Computed values

crystal	space group	system	method	remark	result
amorphous indium-gallium oxide (3:1 In:Ga)	-	O atom (bonded to 3 In and 1 Ga; 3.85 Å from the defect) at interstitial H (charge -1; as H on metal; nearest metals Ga at 1.5 Å, Ga at 3.0 Å, In at 3.0 Å, Ga at 3.1 Å and Ga at 3.2 Å)	r2SCAN	such values missed their lab check; a learned potential made the glass; usually not the lowest form at this charge	C_Q(¹⁷O) -2.02 MHz; EFG tensor asymmetry 0.45
ligand exchange [Zr(OH)<sub>4</sub>(H<sub>2</sub>O)<sub>2</sub>] + C<sub>2</sub>F<sub>3</sub>O<sub>2</sub>⁻ + H⁺ → [Zr(C<sub>2</sub>F<sub>3</sub>O<sub>2</sub>)(OH)<sub>3</sub>(H<sub>2</sub>O)<sub>2</sub>] + H<sub>2</sub>O in water	-	ligand, in any protonation state: trifluoroacetate	ωB97M-V/SMD//B3LYP-D4 with 12 explicit outer waters	not checked against measurements, and ωB97M-V/SMD's mean absolute error on binding constants is 1.8 log units	log K at 25 °C 7.1; Δ<sub>r</sub>G° at 25 °C -40.4 kJ/mol
gas-phase reaction Sn(OEt)4 + HF → SnF(OEt)3 + EtOH	-	-	PBE0-D3(BJ)	-	absolute value of the TS imaginary frequency 364 cm^-1; d<sub>TS</sub>(F-H), breaking bond 1.112 angstrom; d<sub>TS</sub>(Sn-O), breaking bond 2.056 angstrom; r‡(O···H), forming 1.235 angstrom; r‡(Sn···F), forming 2.304 angstrom
amorphous HfO<sub>2</sub> surface bearing 6.7 OH groups per nm²	-	reaction O-H* + HfCl4 → O-HfCl3* + HCl at a full inhibitor layer of benzenethiol (bound by PhSH + OH* → C6H5S* + H2O; 4.2 per nm²), 1.19 nm² surface unit cell, gas-phase pressure of 10 Pa	transition-state theory on optB88-vdW//r²SCAN+rVV10	not checked against measurements; from a constrained structure, not a true saddle; one patch of a glass that a learned potential made; other bonds change too; with estimated vibrations	log10 k<sub>fwd</sub> (k<sub>fwd</sub> in s⁻¹, adsorbed reactant) at 250 °C -3.8
titanium trialuminide	#139	Al vacancy, DO22 phase, 4-fold site with -4m2 symmetry	PBEsol + dilute-defect thermodynamics with r²SCAN vibrations	the same calculation in r2SCAN missed its lab check on diffusion in compounds	base-10 logarithm of the equilibrium number of defects per lattice site at 400 °C in the stoichiometric compound -18.6; log10 of the equilibrium defect concentration per lattice site at 400 °C with 0.2 at.% excess Al -20.2; log10 of the equilibrium defect concentration per lattice site at 400 °C with 0.2 at.% excess Ti -16.9
Cu(111) slab with adsorbed atomic O	-	-	r²SCAN+rVV10//rev-vdW-DF2	the same calculation in rev-vdW-DF2 missed its lab check	ΔE<sub>form</sub> (ref. H<sub>2</sub>O(g) and H<sub>2</sub>(g)) 0.50 eV
amorphous Al2O3 on amorphous InGaZnO4	-	O atom (bonded to 3 Al at 1.77 to 1.87 Å; 4.3 Å from the defect's centre; 4.6 Å into the amorphous Al2O3 from the interface) at an O vacancy (charge 0; 0.4 Å into the amorphous Al2O3 from the interface) in a stack	HSE06 ΔSCF	atoms' shifts narrowly missed their lab check; one small model of the interface; includes a wider rearrangement of the stack	ΔBE (O 1s, same atom, with defect minus without) -0.11 eV
amorphous oxide with a metal composition of In:Ga:Zn = 5:1:3	-	O atom (bonded to 3 In; 3.27 Å from the defect) at an O vacancy (charge 0; the missing O was bonded to 3 In and 1 Zn; nearest metals In at 1.7 Å, In at 1.8 Å, In at 2.7 Å, Zn at 2.7 Å and In at 3.6 Å)	r2SCAN	not checked against measurements; a learned potential made the glass; with the core hole its sign may differ	ΔE<sub>B</sub>(O 1s, initial state) with respect to the pristine-film O average -0.54 eV; defect-induced initial-state shift in the O 1s binding energy of the same atom -0.18 eV
tungsten	#229	vacancy-mediated jump of one Ir solute atom into an adjacent vacant W site, jump distance 2.74 Å, fractional displacement (0.5, 0.5, 0.5)	PBEsol	not checked against measurements	saddle-point energy relative to the initial state 1.14 eV
amorphous oxide with a metal composition of In:Ga:Zn = 2:1:1	-	O atom (bonded to 3 In and 1 Ga; 2.99 Å from the defect) at an O vacancy (charge 0; the missing O was bonded to 3 In and 1 Zn; nearest metals Zn at 1.7 Å, In at 2.1 Å, In at 2.1 Å, In at 2.6 Å and In at 3.5 Å)	LAK on r²SCAN geometries	such values missed their lab check; a learned potential made the glass	C_Q(¹⁷O) -2.57 MHz
reaction NiCp2(g) + 2 SiH4(g) → NiSi2(s) + 1/2 CpH(g) + 15/4 C2H4(g)	-	-	optB88-vdW//rev-vdW-DF2	this method missed its lab check, putting depositions too far uphill	ΔE<sub>elec</sub> of reaction -2.31 eV; ΔG<sub>rxn</sub> (200 °C, each gas at 1 bar) -2.89 eV; ΔG<sub>rxn</sub> (300 °C, each gas at 1 bar) -3.10 eV; ΔG<sub>rxn</sub> (400 °C, each gas at 1 bar) -3.31 eV
ligand-exchange equilibrium [VO<sub>2</sub>(OH)<sub>2</sub>]⁻ + C<sub>6</sub>H<sub>6</sub>O<sub>2</sub> ⇌ [VO<sub>2</sub>(C<sub>6</sub>H<sub>5</sub>O<sub>2</sub>)(OH)]⁻ + H<sub>2</sub>O in water	-	ligand, in any protonation state: catecholate	r²SCAN-D4/SMD//B3LYP-D4 with 12 explicit outer waters	not checked against measurements, and ωB97M-V/SMD's mean absolute error on binding constants is 1.8 log units	log K at 25 °C -0.6
atomic O adsorbed on α-quartz SiO2(10-10) with 7.6 vicinal silanols per nm²	-	coverage 0.76 per nm², reacted: O2H (with OH from the surface, on Si)	r²SCAN+rVV10	this method missed its lab check; other products may be lower	reactive adsorption energy from the gas (negative if exothermic) -1.58 eV
3C-silicon carbide	#216	O-vacancy pair (O<sub>C</sub>–V<sub>Si</sub>), 3C polytype, charge +1, spin 3/2, about C3v symmetry, nucleus: Si with 4 C at 1.88 to 1.89 Å, 4.61 Å from the atom with the most spin, mean of 6 alike	DD-PBE0 on HSE06 geometries	a state with opposed spins is lower; not HSE06's ground state; the isotropic part lacks core polarization	isotropic ²⁹Si hyperfine parameter A<sub>iso</sub> -2.20 MHz; ²⁹Si anisotropic hyperfine parameter b (with A∥ = a + 2b) -0.45 MHz
elementary step CHNH* → CH* + NH* on Si-terminated IrSi(011) (b < a < c setting)	-	-	harmonic transition-state theory on RPBE//rev-vdW-DF2	-	log10 of the forward rate constant in s⁻¹ at 200 °C -5.5; log10 of the forward rate constant in s⁻¹ at 300 °C -2.3; log10 of the forward rate constant in s⁻¹ at 400 °C 0.0; log10 of the reverse reaction rate per site in s⁻¹ at unit coverages and 300 °C 11.3
the gas-phase dissociative ionization e⁻ + SiCl3(NHtBu) → SiCl2(NHtBu)⁺ + Cl + 2 e⁻	-	-	r²SCAN-D4//ωB97X-D3(BJ)	not checked against measurements	thermochemical threshold E<sub>th</sub>(0 K) 11.35 eV
Ag(111) with 0.9 Cl per nm² on its terrace	-	etch step *AgCl + *Cl → AgCl2(g) (the Ag is an adatom, and takes Cl from the terrace), 1.15 nm² cell	transition-state theory on RPBE//r²SCAN+rVV10	not checked against measurements; the products lie above the transition state; the saddle may be that of another motion	log10(k [s⁻¹]) of the activated step at 25 °C 11.6; log10(k [s⁻¹]) of the activated step at 250 °C 12.0; log10(k [s⁻¹]) of the activated step at 600 °C 12.2
wurtzite ZnO with Mg on 33.3% of the cation sites	-	(0001) film at 0% biaxial strain, one quasi-random Zn32Mg16O48 cell	r²SCAN+rVV10	not checked against measurements	square of the thickness-mode electromechanical coupling factor k<sub>t</sub> 12.7 %
CH<sub>3</sub>C(CH<sub>3</sub>)C(CH<sub>3</sub>)CH<sub>3</sub> surface species on a RuAl(100) slab with aluminum termination	-	-	rev-vdW-DF2	-	change in zero-point vibrational energy (ZPVE) upon adsorption -0.03 eV; total net Bader charge summed over the adsorbate atoms -1.47 e; adsorption-induced work function change at a coverage of one adsorbate per 1.07 nm² 0.42 eV; ω<sub>max</sub> of the adsorbate (harmonic) 2948 cm^-1
PH<sub>3</sub> on the Ge(100)-(2×1):Cl surface, one Cl on every dimer atom	-	molecular adsorption, coverage 0.78 nm⁻²	RPBE-D3//r²SCAN+rVV10	not checked against measurements	adsorption energy (negative if bound) -0.15 eV
gas-phase reaction GaCl2(OSiMe3) → GaCl2 + OSiMe3	-	-	CCSD(T)//PBE0-D3(BJ)	not checked against measurements	enthalpy of bond dissociation at 298 K 447.8 kJ/mol
wurtzite gallium nitride	-	N self-interstitial, energetically preferred configuration in each charge state	HSE06	not checked against measurements	E(0/-1) - E<sub>VBM</sub> 2.60 eV; pressure coefficient of the (0/-1) transition level relative to the valence band maximum 2 meV/GPa; pressure coefficient of E<sub>C</sub> − ε(0/-1) 36 meV/GPa
iridium	#225	P randomly substituted for Ir, defect-to-lattice-site ratio 5.8:100	PBEsol	-	density 21.5 g cm⁻³; ΔV/V<sub>0</sub> vs. the defect-free crystal with equal site count (uncertainty ≥ 0.5 percentage points) 0.1 %
S segregated to the coincidence interface between Cu(111) and Ru(0001)	-	one solute atom per 0.72 nm², with Ru strained -2.7% and -2.7% to fit a 13:12 surface-cell match at 16.1° rotation	r2SCAN	not checked against measurements; an idealized interface, with no sites tried inside the Ru; the conductor would break within itself first	solute segregation energy from a bulk Cu substitutional site to the Ru fracture surface (negative = favourable) -3.32 eV
gas-phase ligand exchange Ir(acac)(CO)2 + Si2H6 → IrH(CO)2 + CH3C(O)CHC(CH3)OSiH2SiH3	-	acac: acetylacetonate	PW6B95-D3(BJ)//ωB97X-D3(BJ)	not checked against measurements	molar reaction enthalpy Δ<sub>r</sub>H at T = 298 K 146.6 kJ/mol
clean Si(001)-2×1 at an in-plane strain of −3.0%	-	reaction SiHCl3(g) → SiHCl2* + Cl* (dissociative adsorption; the two halves go to the two atoms of one dimer) at whichever two nearby dimer atoms give the lowest path (bare Si and bare Si), surface cell area 2.22 nm²	r²SCAN+rVV10	-	ZPE contribution to the surface reaction barrier E<sub>a</sub>, referenced to the adsorbed reactant -0.01 eV; ΔE<sub>ZPE</sub> of the TS with respect to the separated reactants 0.00 eV; ΔZPE_ads before reaction 0.01 eV; difference in zero-point energy between the product and the separated reactants (product minus reactants) 0.03 eV
β-Ga2O3	C2/m	Al on Ga's site next to interstitial O, charge +1, spin 1/2, on the Ga site with 6 O at a mean 2.00 Å, about C1 symmetry, nucleus: Ga with 4 O at 1.79 to 2.06 Å, 2.41 Å from the atom with the most spin	HSE06	-	⁶⁹Ga quadrupole coupling constant 77.7 MHz; asymmetry parameter of the electric-field-gradient (EFG) tensor 0.16; Voronoi spin population of the atom -0.002 electrons; s contribution to the site's PAW-sphere spin magnetisation -0.001 electrons; N<sub>p</sub>↑ − N<sub>p</sub>↓ in the atom's PAW sphere -0.002 electrons
polar orthorhombic (Pca21) Hf<sub>0.5</sub>Zr<sub>0.5</sub>O<sub>2</sub> with Y on 6.25% of the cation sites and compensating vacancies on 1.56% of the O sites	-	+1% biaxially strained (001) film, disorder represented by a single Hf<sub>15</sub>Zr<sub>15</sub>Y<sub>2</sub>O<sub>63</sub> SQS, concerted polarization flip, polar and spacer layers exchanging roles	HSE06 on r²SCAN+rVV10 geometries	-	calculated energy band gap (at the transition state) 4.94 eV
thermal ALD of Rh on Rh(111) from Rh(EtCp)(CO)2, then O3, then H2	-	doses: 10 Pa for 2 s then 100 Pa for 10 s then 100 Pa for 10 s, with 5 s purges	a mean-field microkinetic model on r²SCAN+rVV10//rev-vdW-DF2 (worse than guessing on published processes)	this model missed its lab check; depends on steps whose barriers are unknown; the model has no sink for the precursor's carbon, so any that stays limits growth; the slab's lower magnetic state isn't used; self-limited growth	net per-cycle Rh growth at 200 °C 3.0 atoms/nm²; net per-cycle Rh growth at 300 °C 3.0 atoms/nm²; net per-cycle Rh growth at 400 °C 3.2 atoms/nm²
incoming H atom adsorbed on Mo(110) with 1.1 C<sub>6</sub>H<sub>6</sub> per nm² already on the surface	-	1.75 nm² surface supercell	rev-vdW-DF2	-	d(H_ads–Mo_surf), shortest 1.94 angstrom
a free-standing (100) film of 6 cation layers cut from brookite (Pbca) TiO2	-	indexed on a 9.2 × 5.4 × 5.1 Å cell, with 1 × (O added as a peroxide) on each face per 28 Å² cell	r²SCAN+rVV10	not checked against measurements	⟨q<sub>Bader</sub>⟩ of cations in cation layer 1 (surface layer = 1, average of both faces) 2.24 e; ⟨q<sub>Bader</sub>⟩ of cations in cation layer 2 (surface layer = 1, average of both faces) 2.35 e; ⟨q<sub>Bader</sub>⟩ of cations in cation layer 3 (surface layer = 1, average of both faces) 2.35 e
α-Al<sub>2</sub>O<sub>3</sub>(0001) slab with a fluorinated surface holding 15.3 F per nm²	-	reaction Al(OiPr)* + 2 F* → Al vacancy + AlF2(OiPr)(g) at a top Al atom (originally bonded to 3 O and 3 F), surface unit cell of 1.37 nm²	r²SCAN+rVV10	not checked against measurements	desorption energy (E<sub>des</sub>) of the etch product 5.06 eV